DFT results

detailed balance with unit sticking on r²SCAN+rVV10//rev-vdW-DF2 run on Al(iPr-amd)(C2H5)2 fragment adsorbed on Al-terminated NiAl(100), iPr-amd: N,N'-diisopropylacetamidinate (remark: the same calculation in rev-vdW-DF2 missed its lab check on binding energies; a bond is so stretched that an adsorbate may be little more than its pieces) finished: log10 k_des(200 °C) in s⁻¹ = -3.5, log10 k_des(300 °C) in s⁻¹ = 1.0, log10 k_des(400 °C) in s⁻¹ = 4.1
r²SCAN run on gallium zinc oxide (amorphous, 5 Ga per 1 Zn), O atom (bonded to 2 Ga and 1 Zn; 2.91 Å from the defect) at an O vacancy (charge 0; the missing O was bonded to 2 Ga and 1 Zn; nearest metals Ga at 1.6 Å, Ga at 1.7 Å, Zn at 2.6 Å, Ga at 3.0 Å and Ga at 3.3 Å) (remark: such values missed their lab check; a learned potential made the glass) finished: C_Q(¹⁷O) = 5.99 MHz, EFG asymmetry parameter η = 0.22